| Crystal | Symmetry | System | Method | Remark | Result |
|---|---|---|---|---|---|
| SnGeSb₄Te₈ | - | ultrathin sheet | DFT (PBEsol) | - | electron affinity 4.2 eV |
| Sc4Zr | C2/m | Ti substituting for Sc, 1 in 24 | r2SCAN+SOC | - | density of states within about 0.4 eV of the Fermi energy 1.459 states/eV per atom |
| In3Te | P4/mmm | (110) surface, 5.6 Å film | HSE03 | - | work function 4.0 eV |
| Fe₅Co₂Pt₂Ni(1 1 0) slab | No. 99 | film thickness 3.8 Å | r2SCAN meta-GGA | - | total magnetic moment per atom 2.1 μ_B/atom |
| ZrTeHI | No. 160 | - | r2SCAN meta-GGA | doubtful: it includes the strain energy of another functional's geometry | formation energy from the elements -1.0 eV per atom |
| MnFe3Co4Ni8 | Pmm2 | - | PBEsol+DMFT | - | largest long-lived d-shell local moment in the paramagnetic state 3.306 μB; maximum instantaneous local moment of a d shell 3.520 μB |
| Ag₄Al₇ | No. 1 | Ag-site Zn (Zn_Ag) (site 2 of 4), 1-in-12 replacement | DFT-LDA | - | density of states within about 0.4 eV of the Fermi energy 0.301 states/eV per atom |
| VNi | No. 129 | neutral Ni vacancy (Vac_Ni), 32-atom supercell | DFT (PBEsol) | - | density of states within about 0.4 eV of the Fermi energy 0.972 states/eV per atom |
| SrGa₆(1 0 1) slab | No. 125 | film thickness 11.9 Å | HISS | - | density of states within about 0.2 eV of the Fermi energy 0.263 states/eV per atom |
| Ti₂NbCo₃ | No. 74 | neutral Co-on-Ti antisite defect (Co_Ti) (12-fold site), 24-atom supercell | DFT (PBEsol) | - | density of states within about 0.4 eV of the Fermi energy 0.934 states/eV per atom; spin polarization ratio near the Fermi energy 2.47 %; total spin magnetic moment of the cell 2.869 μB; largest on-site spin moment 0.818 μB |
| Ti2AlC MAX phase | P63/mmc | Cr substituting for Ti, 1 in 16 | r2SCAN meta-GGA | - | density of states within about 0.4 eV of the Fermi energy 0.397 states/eV per atom |
| LaNi₈P₂ | No. 12 | neutral Ni vacancy (V_Ni) (next to 9 Ni and 1 P), 33-atom supercell, elemental reference states | DFT (PBEsol) | - | ΔEf 1.6 eV |
| W₂Mo₂GeSi₇ | No. 8 | neutral Mo vacancy (V_Mo), 36-atom supercell | r2SCAN meta-GGA | - | density of states within about 0.4 eV of the Fermi energy 0.123 states/eV per atom |
| CuZn₃Ga(0 1 0) slab | No. 63 | film thickness 17.2 Å | optPBE-vdW | - | work function 4.3 eV |
| TiPt2CuAl2 | P2/m | - | rev-vdW-DF2 | - | density of states within about 0.4 eV of the Fermi energy 0.445 states/eV per atom |
| Nb₃GaC₂ | No. 194 | Nb-site Sc (Sc_Nb) (3-fold site), 1-in-24 replacement | PET-OMat-S (machine-learned potential) | - | energy of substitution -0.6 eV |
| MgLaIr₂Ge₂(101̄0) slab | No. 164 | film thickness 15.0 Å | DFT (PBEsol) | - | density of states within about 0.2 eV of the Fermi energy 0.551 states/eV per atom |
| BaMgAl2 | C2/m | - | DFT (PBEsol) | - | volume 29 Å^3/atom |
| NpPt₃ | No. 194 | - | r2SCAN meta-GGA | - | density of states within about 0.4 eV of the Fermi energy 0.561 states/eV per atom; spin polarization ratio near the Fermi energy 76.35 %; largest on-site spin moment 3.111 μB |
| Ta₂CrS₆ | No. 12 | neutral Ta vacancy (V_Ta), 36-atom supercell | rVV10 | - | avg. 1NN radial relaxation around the defect (+ outward, − inward) 0.016 Å; greatest distance moved by any host atom 0.304 Å |
| V2IrC | P63/mmc | (11-20) surface, 4.2 Å film | vdW-DF-C09 | doubtful: it includes the strain energy of another functional's geometry | surface energy 3.9 J/m^2 |
| Rb₂TaSCl₅ | No. 107 | S-site N (N_S), 1-in-4 replacement | MACE-MPA-0 (machine-learned potential) | - | energy of substitution 1.6 eV |
| CaScTiPt₂ | No. 119 | Sc-site Nb (Nb_Sc), 1-in-5 replacement | PET-OMAD-S (machine-learned potential) | - | energy of substitution 1.3 eV |
| SrAu₃Si₂ | No. 12 | - | r2SCAN meta-GGA | - | density of states within about 0.4 eV of the Fermi energy 0.355 states/eV per atom |
| Ba₂AgCu₃As₄ | No. 115 | neutral As-on-Cu antisite defect (As_Cu) (5-fold site), 30-atom supercell | DFT (PBEsol) | - | density of states within about 0.4 eV of the Fermi energy 0.333 states/eV per atom |
| Ta4V2C3 | P3m1 | neutral V vacancy (site 1 of 2), 36-atom cell, from the pure elements | SevenNet-0 (machine-learned potential) | - | ΔEf 3.4 eV |
| BaSe₂S(1 0 0) slab | No. 113 | film thickness 10.6 Å | HSE03 | - | calculated lowest direct band-gap energy E_dir 1.806 eV |
| ZrAu₂Ga(1 1 0) slab | No. 225 | film thickness 7.0 Å | r2SCAN meta-GGA | - | average distance from each atom to its closest neighbor 2.831 Å; slab thickness d between the centres of the outermost atoms 4.878 Å; shortest nearest-neighbor distance 2.767 Å |
| Ni8CuSn2Sb | Cm | - | r2SCAN+SOC | - | density of states within about 0.4 eV of the Fermi energy 0.763 states/eV per atom |
| La2Au3GaAl4 | P-4m2 | neutral Al-on-La antisite, 30-atom cell | MS-PBEl | - | density of states within about 0.4 eV of the Fermi energy 0.425 states/eV per atom |
| La₄YCu₅ | No. 123 | - | PET-OMat-S (machine-learned potential) | - | volume 24 Å^3/atom |
| SrCa₂Zn₂(1 0 0) slab | No. 65 | film thickness 6.6 Å | r2SCAN meta-GGA | - | average distance from each atom to its closest neighbor 2.929 Å; slab thickness d between the centres of the outermost atoms 5.407 Å; shortest nearest-neighbor distance 2.569 Å |